Calculated properties

Compound	Space group	Functional	Remark	Result
LiKHgTe	#216	DFT (PBEsol)	doubtful: the cell is unstable against strain in DFT	elastic constant C11 41.51 GPa; elastic constant C12 12.43 GPa; elastic constant C44 -12.41 GPa
ScNb2Zn	#123	DFT (PBEsol)	doubtful: the cell is unstable against strain in DFT	elastic constant C11 133.2 GPa; elastic constant C12 153.6 GPa; elastic constant C13 105.8 GPa; elastic constant C33 146.2 GPa; elastic constant C44 70.26 GPa
Ag4Se3	#141	MACE-MPA-0 (machine-learned potential)	-	elastic constant C11 42.35 GPa; elastic constant C12 25.22 GPa; elastic constant C13 41.26 GPa; elastic constant C33 73.98 GPa; elastic constant C44 -0.09 GPa
V4MoC4	#87	PET-MAD-S 1.6 (machine-learned potential)	-	elastic constant C11 -92.11 GPa; elastic constant C12 -377.0 GPa; elastic constant C13 53.16 GPa; elastic constant C33 431.1 GPa; elastic constant C44 100.8 GPa
In2CH2	#164	PET-MAD-S 1.6 (machine-learned potential)	-	elastic constant C11 113.4 GPa; elastic constant C12 32.63 GPa; elastic constant C13 5.10 GPa; elastic constant C33 11.84 GPa; elastic constant C44 -1.22 GPa
MgPd3Au2	P-3m1	EAM (force field)	-	elastic constant C11 225.1 GPa; elastic constant C12 131.2 GPa; elastic constant C13 100.3 GPa; elastic constant C33 212.7 GPa; elastic constant C44 19.86 GPa
LaGa3Al	#107	PET-OMAD-S (machine-learned potential)	doubtful: it relaxed to a cell whose proportions differ from the given one's by over 8%	elastic constant C11 67.89 GPa; elastic constant C12 82.10 GPa; elastic constant C13 36.73 GPa; elastic constant C33 127.7 GPa; elastic constant C44 -0.50 GPa
TiAuAl	#216	EAM (force field)	-	elastic constant C11 79.36 GPa; elastic constant C12 86.86 GPa; elastic constant C44 -12.35 GPa
La4Lu2O9	#164	MACE-MPA-0 (machine-learned potential)	-	elastic constant C11 178.4 GPa; elastic constant C12 142.7 GPa; elastic constant C13 79.59 GPa; elastic constant C33 143.8 GPa; elastic constant C44 57.09 GPa
Pb2HgSn2S5	#166	DFT (PBEsol)	doubtful: the cell is unstable against strain in DFT	elastic constant C11 55.79 GPa; elastic constant C12 90.19 GPa; elastic constant C13 50.30 GPa; elastic constant C33 84.54 GPa; elastic constant C44 -54.69 GPa
ZrTaSi	P4/nmm	DFT (PBEsol)	-	elastic constant C11 207.7 GPa; elastic constant C12 210.3 GPa; elastic constant C13 82.07 GPa; elastic constant C33 352.6 GPa; elastic constant C44 93.01 GPa; Drude ħω_p (rms average over x, y and z) 4.197 eV
TiCu2Pt2	#139	MACE-MPA-0 (machine-learned potential)	doubtful: the cell is unstable against strain in DFT	elastic constant C11 145.1 GPa; elastic constant C12 181.7 GPa; elastic constant C13 150.5 GPa; elastic constant C33 265.5 GPa; elastic constant C44 68.35 GPa